Simulation summary

Within r2SCAN+rVV10, the etch step (*N)2(*NH)Si(OH) + H2O(g) + NH3(g) → (*N)2Si(OH)2···*NH2 + NH3(g) (H2O adding across the Si-N back bond (to *NH), with NH3 as the proton's relay) on β-Si3N4(0001) with 6.0 NH2 and 6.0 NH per nm² (1.50 nm² cell) is found to have a slab valence band maximum (VBM) including surface states, relative to vacuum, before reaction of -4.49 eV, a pre-reaction lowest unoccupied energy level of the slab with respect to vacuum of -0.58 eV, a position of the slab's highest occupied electronic level after the step and loss of any gaseous product (vacuum level set to zero) of -4.39 eV and a lowest unoccupied orbital energy ε_LUMO of the slab relative to E_vac (post-step, any volatile product removed) of -0.60 eV.

Within r2SCAN+rVV10, the etch step (*Si)(*SiH)2Si• + SF4(g) → (*Si)(*SiH)2SiF + SF3(g) (the dangling bond taking F from SF4) on Si(110) with a single hydrogen atom chemisorbed on each first-layer silicon atom (1.25 nm² supercell) (remark: a structure isn't fully relaxed; its k-points omit Γ, so the gap may be too wide) is found to have a position of the slab's highest occupied electronic level after the step and loss of any gaseous product (vacuum level set to zero) of -5.45 eV and a lowest unoccupied orbital energy ε_LUMO of the slab relative to E_vac (post-step, any volatile product removed) of -3.37 eV.

The etch step (*CH2)SiF3 + HF(g) + H2O(g) → *CH3 + H2O(g) + SiF4(g) (HF breaking the last Si-C back bond, with H2O as the proton's relay) on single-silanol-terminated (101) surface of α-cristobalite SiO2 with a hydroxyl density of 4.9 nm⁻² (1.63 nm² supercell) was studied in r2SCAN+rVV10, where its position of the slab's highest occupied electronic level after the step and loss of any gaseous product (vacuum level set to zero) equals -7.99 eV, its lowest unoccupied orbital energy ε_LUMO of the slab relative to E_vac (post-step, any volatile product removed) equals -1.36 eV and its outward surface dipole change per cell from before to after the step, with any gas-phase product removed equals 0.23 e Å.

Within r2SCAN+rVV10, the etch step *GaBr + Br2(g) → *GaBr-Br + Br (on 1 As), where Br is shared with Ga (Br2 splitting its Br-Br bond; once the site has reacted with 1 Br2) on unpassivated GaAs(110) surface (1.35 nm² supercell) (remark: its k-points omit Γ, so the gap may be too wide) is found to have a slab valence band maximum (VBM) including surface states, relative to vacuum, before reaction of -5.91 eV and a pre-reaction lowest unoccupied energy level of the slab with respect to vacuum of -4.22 eV.

Within r2SCAN+rVV10, the reaction As4(g) → As4* (adsorption of a growth species) on clean InP(110) surface (1.47 nm² surface cell) (remark: its k-points omit Γ, so the gap may be too wide) is found to have a HOMO energy of the slab before adsorption vs. vacuum of -5.62 eV, a LUMO of the slab before adsorption vs. vacuum of -3.66 eV, an E_HOMO of the slab after adsorption, referenced to the vacuum level of -5.27 eV and a lowest unoccupied state of the adsorbate-covered slab, relative to E_vac of -3.39 eV.

The etch step *Y + *OH + HCl(g) → *Y-Cl + H2O(g) (HCl turning OH into H2O; once the site has reacted with 1 HCl) on clean (111) face of Y2O3 in the bixbyite structure (1.94 nm² supercell) was studied in r2SCAN+rVV10, where its position of the slab's highest occupied electronic level after the step and loss of any gaseous product (vacuum level set to zero) equals -6.04 eV, its lowest unoccupied orbital energy ε_LUMO of the slab relative to E_vac (post-step, any volatile product removed) equals -2.52 eV and its outward surface dipole change per cell from before to after the step, with any gas-phase product removed equals -0.29 e Å.

Within r2SCAN+rVV10, the etch step *LaF + HF(g) → *LaF-F + H (on 1 O) (HF splitting its H-F bond; once the site has reacted with 1 HF) on hexagonal La2O3, clean (0001) surface (1.20 nm² supercell) is found to have a slab valence band maximum (VBM) including surface states, relative to vacuum, before reaction of -5.61 eV, a pre-reaction lowest unoccupied energy level of the slab with respect to vacuum of -1.33 eV and an outward supercell dipole with surface-bound products minus that of the starting surface of -0.33 e Å.

Within r2SCAN+rVV10, the reaction SiCl3CH3(g) → SiCl2CH3* + Cl* (dissociative adsorption; SiCl2CH3 goes to the C atom and Cl to the Si atom) at two bonded surface atoms (bare Si and bare C) on otherwise H-passivated 4H-SiC (11-20) surface (1.07 nm² surface cell) (remark: its k-points omit Γ, so the gap may be too wide) is found to have a highest occupied orbital energy E_HOMO of the unreacted slab (vacuum level at zero) of -5.05 eV and a lowest unoccupied energy level of the starting slab with respect to vacuum of -3.04 eV.

Within r2SCAN+rVV10, the reaction In(CH3)3(g) → In(CH3)2* + CH3* (dissociative adsorption) at the two atoms of one dimer (bare As and bare As) on clean AlAs(001) in its c(4×4)-β reconstruction (the block's centre dimer, cell area 1.28 nm²) (remark: its k-points omit Γ, so the gap may be too wide) is found to have a highest occupied orbital energy E_HOMO of the unreacted slab (vacuum level at zero) of -5.33 eV and a lowest unoccupied energy level of the starting slab with respect to vacuum of -4.15 eV.

The etch step (*Ge)(*GeF)(*Si)SiF → (*Ge)(*Si)SiF2 + *Ge (F moving from its neighbour; once the site has reacted with 1 F2) on bare Si0.5Ge0.5(100) with buckled dimers (p(2×2)) (1.22 nm² supercell) was studied in r2SCAN+rVV10 (remark: its k-points omit Γ, so the gap may be too wide; one random arrangement of the alloy), where its slab valence band maximum (VBM) including surface states, relative to vacuum, before reaction equals -5.73 eV and its pre-reaction lowest unoccupied energy level of the slab with respect to vacuum equals -5.07 eV.

Within r2SCAN+rVV10, the reaction Br* + H* → HBr(g) (recombinative desorption) at two neighbouring top atoms (C-Br and C-H) on otherwise H-covered diamond(111) surface (0.88 nm² surface cell) (remark: its k-points omit Γ, so the gap may be too wide) is found to have a highest occupied orbital energy E_HOMO of the unreacted slab (vacuum level at zero) of -4.54 eV and a lowest unoccupied energy level of the starting slab with respect to vacuum of -1.51 eV.